Crystal  Space group  Case  Theory  Remark  Calculated electronic band gap [eV]
gallium germanium telluride  C2/m, no. 12  -  DFT-HSE06  doubtful: the result may owe much to the strain of another method's geometry  0.3
Ba2 Ca1 Nb1 O6  C2/m, no. 12  -3% uniaxial deformation along [100]  HISS  -  0.0
Se5 Tl2  I4/m, no. 87  -  DD-r2SCANH  -  1.4
TiMoSe4  P-6m2  -  BEEF-vdW  -  0.0